Computed values

orthorhombic NiSr₂Ge₃ (Pmm2, No. 25)
functional: DFT (r2SCAN)
elastic constant C44: 30.2 GPa
elastic constant C55: 46.4 GPa
elastic constant C66: 35.0 GPa

C19H14N2 (P-1)
functional: r2SCAN+rVV10
elastic constant C45: 1.3 GPa
elastic constant C46: -0.8 GPa
elastic constant C56: 2.8 GPa

hexagonal PtRhMg₄Ge₂ (P6̄m2, No. 187)
functional: DFT (r2SCAN)
avg. Bader charge (Mg): 1.55 e
avg. Bader charge (Rh): -2.62 e
avg. Bader charge (Pt): -2.67 e
avg. Bader charge (Ge): -0.46 e

orthorhombic ZnRu₂YLa (Imm2, No. 44)
functional: DFT (r2SCAN)
450 nm reflectance: 54 %
550 nm reflectance: 51 %
633 nm reflectance: 53 %
650 nm reflectance: 54 %

Sc6Sb2As3Te (C2/m)
functional: DFT (r2SCAN)
ΔH_f: -1.41 eV/atom

triclinic AgTe₂Se₄ (P1̄, No. 2)
functional: r2SCAN+rVV10
avg. Bader charge (Ag): 0.37 e
avg. Bader charge (Te): 0.72 e
avg. Bader charge (Se): -0.45 e

rhombohedral ordered Ga₀.₄Al₀.₆ (R3̄m, No. 166)
functional: DFT (r2SCAN)
ρλ product along the least favorable axis: 5.78 ×10⁻¹⁶ Ω m²

orthorhombic Rh₂Zr₃Si₃ (Cmcm, No. 63)
functional: DFT (r2SCAN)
density of states at the Fermi level: 0.65 per eV per atom